(SH + H)/Ge(100)-(2×1) with one pair on every dimer and all pairs oriented alike along the row, band of the S-H stretch of SH bonded to Ge (one mode per cell) at the reacting site before the step S-H* + SiMe3(NMe2) → S-SiMe3* + HNMe2, A_cell = 1.3 nm² by r2SCAN+rVV10 => harmonic vibrational wavenumber ν̃ 2648 cm⁻¹, anharmonic frequency (Morse estimate) 2540 cm⁻¹, harmonic vibrational frequency upon H-to-D isotopic substitution 1901 cm⁻¹
amorphous In-Ga-Zn-O (In:Ga:Zn = 4:1:1), In atom (bonded to 6 O; to 5 O without the defect; 2.53 Å from the defect) at interstitial H (charge -1; as a hydroxyl; nearest metals In at 2.5 Å, In at 2.7 Å, In at 2.8 Å, In at 3.2 Å and In at 3.3 Å) by r²SCAN (remark: not checked against measurements; a learned potential made the glass; metals trap two of the electrons, and in HSE06 such forms are almost never as stable as charge +1; includes a lasting rearrangement of the glass; without the cell's charged background, about 0.2 eV higher per unit of positive charge; with the core hole its sign may differ) => initial-state In 1s core-level shift (CLS) from the mean In binding energy in the defect-free film 0.07 eV, In 1s binding energy shift in the initial-state approximation, relative to the same atom without the defect -0.18 eV
AlGa3P4 (P-43m), Sr(Ga) center, ordered alloy by r2SCAN with HSE06 band edges (remark: this method missed its lab check on levels) => zero-phonon transition energy for electron capture by the q = 0 defect 1.61 eV, reorganisation energy λ for electron capture by a centre of charge 0 0.26 eV, mean phonon energy Eph for capture of an electron by the 0 charge state 20 meV, classical activation energy for non-radiative electron capture by a centre of charge 0 1.73 eV, 300 K emission peak width (FWHM) for capture of a CBM electron by the 0 charge state 0.28 eV
Eu:ZrO2 in the antipolar Pbca phase, 6.25 cation% Eu, with compensating V_O on 1.56% of O sites, fully relaxed Zr30Eu2O63 supercell, one special quasi-random structure by r2SCAN+rVV10 (remark: not checked against measurements; 4f levels left out) => calculated bandgap energy (counting any defect levels) 3.8 eV
dimerized Si(100)-(2×1) with one terminal Si-Br bond per dimer atom, etch step (*Si)2(*SiBr)SiBr + Cl2(g) → (*Si)2SiBrCl + *SiBrCl (Cl2 breaking the Si-Si dimer bond), 1.18 nm² slab model by transition-state theory on RPBE//r2SCAN+rVV10 (remark: r2SCAN+rVV10 missed its lab check on barriers; a lower path may exist) => common logarithm of the rate in s⁻¹ per empty site for crossing the barrier from the gas at 1 Torr and 25 °C -26.0, common logarithm of the rate in s⁻¹ per empty site for crossing the barrier from the gas at 1 Torr and 250 °C -13.8, common logarithm of the rate in s⁻¹ per empty site for crossing the barrier from the gas at 1 Torr and 600 °C -7.1
ZrHfO4 (Pc), (Mg(Hf)–Sr(Hf)) defect complex, polar orthorhombic phase, Hf and Zr in alternate (001) planes, charge 0, atom: Sr with 8 O at 2.37 to 3.01 Å, part of the defect by PBEsol ΔSCF on r2SCAN geometries (remark: such values missed their lab check, which had only other elements) => Sr 3d core-level binding energy shift relative to substitutional Sr on the Hf site in charge state -2 1.80 eV
inward diffusion of P at the Al-terminated Al3Ti(110) surface, 1.4 P atoms/nm², from its most stable site up to 2.15 Å deep to that 2.15 to 5 Å deep by r2SCAN+rVV10 on rescaled rev-vdW-DF2 geometries (remark: not checked against measurements; a host atom moved far off its site; metastable, as a structure with a displaced host atom lies over 1 eV lower; the saddle leads to a state with a displaced host atom; not the effective barrier, as the route passes a lower minimum that would trap the atom) => saddle-point energy relative to the initial site, ZPE not included 0.72 eV
amorphous In-Zn mixed oxide with a molar In-to-Zn ratio of 1:2, In atom (bonded to 5 O; 3.65 Å from the defect) at an O vacancy holding one H (charge -1; as H on metal; the missing O was bonded to 3 Zn; nearest metals Zn at 1.7 Å, Zn at 1.7 Å, Zn at 2.8 Å, Zn at 3.1 Å and In at 3.1 Å) by r²SCAN (remark: such values missed their lab check, which had only other elements; a learned potential made the glass; it may ionize in a larger cell; metals trap two of the electrons, and in HSE06 such forms are almost never as stable as charge +1; includes a lasting rearrangement of the glass; the sign means little, as η is near 1) => nuclear quadrupole interaction constant C_Q(¹¹⁵In) -277 MHz, EFG asymmetry parameter η 0.93
monoclinic ZrO2 (P21/c), Ni(Zr) center, charge 0, spin 1, about C1 symmetry, nucleus: Ni with 6 O at 1.86 to 2.18 Å, part of the defect and with the most spin by DD-PBE0 on HSE06 geometries (remark: transition-metal guests' couplings missed their lab check; a lower, rearranged state exists; the orbital term is left out, and may be large) => dipolar hyperfine parameter T for ⁶¹Ni (A∥ = A_iso + 2T) -34.6 MHz
amorphous In-Ga-Zn-O (In:Ga:Zn = 3:1:1), O atom (bonded to 2 In, 1 Ga and 1 Zn; 2.35 Å from the defect) at an O vacancy holding one H (charge -1; as H on metal; the missing O was bonded to 3 In and 1 Ga; nearest metals Ga at 1.6 Å, In at 1.8 Å, In at 2.3 Å, In at 2.7 Å and In at 3.4 Å) by r²SCAN (remark: such values missed their lab check; a learned potential made the glass; metals trap two of the electrons, and in HSE06 such forms are almost never as stable as charge +1) => ¹⁷O NMR quadrupolar coupling parameter C_Q 1.63 MHz, EFG asymmetry parameter η 0.55
short-circuited Ru(0001)/HfO2(111)/Ru(0001) capacitor with a polar Pca2_1 film, 6 cation planes thick, hcp Ru strained to fit the film, abrupt single-domain model, polarization counted from cubic fluorite, with 1/2 N added for each outermost cation at its top interface, polarized toward the top interface, at the interface that the polarization points toward by r2SCAN+rVV10 (remark: not checked against measurements) => film–electrode spacing, measured from the outermost cations to the first electrode plane 2.93 angstrom, electrode rumpling (first atomic layer) 0.17 angstrom, areal Bader charge density of the nearer half of the electrode 3.49 e/nm², mean Bader charge q_Bader of the film's outermost N -1.14 e, mean Bader charge q_Bader of the film's outermost O -1.27 e, largest outward offset of the film's N from its terminal cation layer 1.80 angstrom
α-cristobalite SiO2(101) with 2.4 OSiMe3 and 2.4 OH per nm², C atom (in a molecule with no bond to the surface; bonded to 3 H and C; one of 2 alike) of intact adsorbed 3-hexyne, coverage 0.61 per nm² by PBEsol ΔSCF on r2SCAN+rVV10 geometries (remark: not checked against measurements; one of several forms of this termination; at best metastable, as a reacted form is lower) => core-level C 1s binding-energy shift (relative to C bonded to 3 H and C in gaseous hexyne) -1.15 eV
Cl dissociation step Mo((CH3)3CN)2Cl2* → Mo((CH3)3CN)2Cl* + Cl* on molybdenum(110) at an H precoverage of 11.4 nm⁻², lateral cell area: 1.75 nm² by harmonic transition-state theory on optB88-vdW//rev-vdW-DF2 (remark: the same calculation in rev-vdW-DF2 missed its lab check on clean surfaces' barriers; the barrier may be too high, as the path starts above the reactants' lowest state; may be too fast, as any rise to the separated fragments isn't counted) => log10 of the forward rate constant in s⁻¹ at 200 °C 6.9, log10 of the forward rate constant in s⁻¹ at 300 °C 7.9, log10 of the forward rate constant in s⁻¹ at 400 °C 8.6, log₁₀ of the reaction probability per gas-surface collision at 300 °C, without blocking by the layer 0.0
ZrS2 (P-3m1), 1T phase, slip plane (0001), shear direction [1-100], remaining stresses relaxed to zero by rev-vdW-DF2 (remark: the indices depend on the axes' setting, which may be turned 180° about c from the usual one) => Cauchy shear stress τ under 1.4% shear deformation 0.14 GPa, Cauchy shear stress τ under 3.5% shear deformation 0.30 GPa, Cauchy shear stress τ under 7% shear deformation 0.47 GPa, Cauchy shear stress τ under 8.8% shear deformation 0.50 GPa, Cauchy shear stress τ under 10.5% shear deformation 0.49 GPa, Cauchy shear stress τ under 14% shear deformation 0.41 GPa
reaction RuCp2* → Ru(Cp)* + (Cp)* on Ru(10-15) precovered with 8.9 NH per nm², lateral cell area: 1.69 nm² by RPBE//rev-vdW-DF2 => apparent activation barrier, referenced to the gas-phase reactant 3.95 eV
amorphous Zr2Al2O7, reaction Zr-O + NH3 → Zr-NH2 + H-O of one molecule with one Zr-O bond, at one 2.03 Å bond picked for a low transition state and for a low product, with the attacked Zr bonded to 7 O, and the leaving O to 1 Al and 2 Zr at angles of 104° and 129° to the bond by rev-vdW-DF2 on r2SCAN+rVV10 geometries (remark: barely checked against measurements; a learned potential made the glass; other bonds change too; probably about 0.2 eV too low, to judge by coupled cluster on molecules; the search is unsure in glasses with a metal; includes the molecule's move from another atom, where it may react more easily; the attacked bond doesn't fully break) => barrier height from the molecule's lowest-energy configuration adjacent to the bond 1.40 eV